First-principles data

Calculations on F absorbed interstitially just under the (111) surface of Mo (least tightly bound of 5 adsorbed F per cell (9.7 per nm²), incorporated at its most favorable site 2.15 to 4.3 Å into the slab, with the others kept on the surface) with rev-vdW-DF2 (remark: metastable, as a structure with another adatom moved lies lower) yield a height of F relative to the top atomic plane of the clean surface of -3.63 angstrom, a distance between F and the closest Mo atom of 2.04 angstrom, a nearest-neighbor F–F distance between this atom and the rest of the layer of 5.49 angstrom and a Bader charge of the fluorine atom of -0.81 e.
With rev-vdW-DF2, we obtain for interstitial F in the subsurface region of the Si-terminated C49 TiSi2(021) surface (axes a < c < b, the most weakly bound atom of an adsorbed layer of 9.8 F atoms/nm² (8 per cell), with the others left on the surface, most stable site 2.37 to 4.73 Å deep) (remark: the real surface would probably be partly covered by its own adatoms) a height of F relative to the top atomic plane of the clean surface of -3.14 angstrom, a distance between F and the closest Si atom of 1.79 angstrom, a distance between F and the closest Ti atom of 2.15 angstrom, a nearest-neighbor F–F distance between this atom and the rest of the layer of 4.46 angstrom and a Bader charge of the fluorine atom of -0.96 e.
With rev-vdW-DF2, we obtain for F adsorbed on Pd(111) (F coverage 1.7 atoms/nm², lowest-energy site) a height of F relative to the top atomic plane of the clean surface of 1.53 angstrom, a distance between F and the closest Pd atom of 2.25 angstrom and a Bader charge of the fluorine atom of -0.60 e.